1. Cu₂GeSTeSe (P1, triclinic): PBEsol density of states within about 0.4 eV of the Fermi energy 0.285 states/eV per atom, formation energy referenced to the Imm2 phases of Cu₂GeSSe₂ and Cu₂GeSTe₂ 7.738 meV per atom
2. Nb₁₃Ti₃ (Amm2, orthorhombic), Hf substituting for Ti (next to 12 Nb and 2 Ti), on 1 of 6 sublattice sites: HSE06 density of states within about 0.4 eV of the Fermi energy 1.155 states/eV per atom
3. In₂Cu₂PdPtZr₂ (P4̄m2, tetragonal), Ni substituting for Cu (site 1 of 2), on 1 of 8 sublattice sites: LDA density of states within about 0.4 eV of the Fermi energy 0.458 states/eV per atom
4. SnGaY₂Ge (P2₁/m, monoclinic), Li substituting for Ga, on 1 of 6 sublattice sites: r2SCAN density of states within about 0.4 eV of the Fermi energy 0.493 states/eV per atom
5. PbFe₂Ba₃O₉ (P3̄m1, trigonal): r2SCAN+rVV10 density of states within about 0.4 eV of the Fermi energy 0.115 states/eV per atom, spin polarization ratio near the Fermi energy 71.52 %, largest local spin magnetic moment μ_spin 3.376 μB
6. Ti2MoAl (P4/mmm), neutral Mo vacancy, 32-atom cell: r2SCAN+SOC density of states within about 0.4 eV of the Fermi energy 0.728 states/eV per atom
7. Mg8AuAl2 (Immm), neutral Au vacancy, 44-atom cell: r2SCAN density of states within about 0.4 eV of the Fermi energy 0.335 states/eV per atom
8. Pd₈SbP₂ (C2/m, monoclinic): optPBE-vdW density of states within about 0.4 eV of the Fermi energy 0.396 states/eV per atom